First-principles data

Crystal & Case & Method & Theoretical largest E$_{g}$ near the Fermi energy [eV] & Theoretical highest occupied to lowest unoccupied eigenvalue gap [eV] \\
\hline
BiInSe$_{3}$ & neutral In$_{\mathrm{Bi}}$ in a sheet, 35-atom simulation cell & PBEsol & 1.123 & 1.123 \\